Ge at a Σ = 11 (113)[1-10] symmetric tilt GB in body-centred cubic Mo, solute on the Mo site 1.5 Å away from the interface plane, boundary area of 0.99 nm² per solute atom / r²SCAN (remark: this method missed its lab check) / ΔE_seg (bulk Mo substitutional reference, negative = exothermic segregation) -0.62 eV